Calculated properties

## TlBr3 in R-3m
r2SCAN+rVV10 results
net spin moment: 0.00 μB/atom

## ZnGaAlSe4 in I-4
r2SCAN+rVV10 results
E_f: -0.87 eV per atom

## Ac2Zr3O9 in P-3c1
r2SCAN results
static k value: 46.0

## CaAlGe in P63mc
PBEsol results
volume per atom: 22.5 Å³/atom

## Zr3V2Ge3B in P63/mcm
a learned potential, at 300 K with vibrations, on a structure that the potential relaxed and DFT didn't results
MLIP atomic volume at 300 K with phonon contributions: 15.75 Å³/atom

## Tl3AsTe3 in R3m
r2SCAN+rVV10 results
net spin moment: 0.00 μB/atom

## KNbO3 in C2/m
r2SCAN results
mass density: 3.79 g/cc
decomposition energy ΔE_d (compound minus competing phases): 45 meV per atom
cohesive energy (E_coh): 5.89 eV per atom
expt.: KNbO3 (distorted perovskite, Amm2): density = 4.62 g/cm³

## half-Heusler LiMgSb in F-43m
r2SCAN results
electron effective mass for density of states calculations: 0.67 m0
effective electron mass m_n* in the direction of lowest mass: 0.31 m0
maximum directional electron effective mass: 0.31 m0
energy of the next band above the CBM at the same k-point, relative to the CBM: 0.98 eV
DOS effective mass m_d* for holes: 1.84 m0
hole effective mass in the lightest direction: 0.48 m0